DFT results

Crystal & Symmetry & Case & Theory & Result \\
\hline
Ag5V & P2/m, No. 10 & - & PBEsol & DOS within ~0.4 eV of E_F 0.630 states/eV per atom; maximum atom-resolved spin moment 2.511 μ_B \\
Al3Bi2P3S3 & Pmm2, No. 25 & using the In2Al3P3S3 cell parameters & N12 & DOS within ~0.4 eV of E_F 0.190 states/eV per atom \\
Hf4MoN6Nb & Amm2, No. 38 & - & LDA & DOS within ~0.4 eV of E_F 0.332 states/eV per atom \\
C6H8N8S8 & C2/m, No. 12 & external pressure of 3 GPa & TASK & DOS within ~0.4 eV of E_F 0.118 states/eV per atom \\
CoCuPdPt & P4mm, No. 99 & up-up-down spin configuration & rev-vdW-DF2 & DOS within ~0.4 eV of E_F 1.187 states/eV per atom; spin polarisation of the electronic states near the Fermi level -15.43 %; maximum atom-resolved spin moment 1.864 μ_B; energy referenced to the solution from a parallel initial spin alignment 174.7 meV per Co atom \\
NiPdZn10 & Imm2, No. 44 & ε_[010] = +2.25%, uniaxial & MS-B86bl & DOS within ~0.4 eV of E_F 0.284 states/eV per atom \\
Al2AuCo2FeTi2 & P-4m2, No. 115 & biaxially strained by +1.5% in the (001) plane & r²SCAN & DOS within ~0.4 eV of E_F 0.425 states/eV per atom; spin polarisation of the electronic states near the Fermi level 10.51 %; maximum atom-resolved spin moment 1.486 μ_B \\
CoFe6Rh & P-4m2, No. 115 & - & r²SCAN & DOS within ~0.4 eV of E_F 0.536 states/eV per atom; spin polarisation of the electronic states near the Fermi level -38.24 %; maximum atom-resolved spin moment 2.835 μ_B \\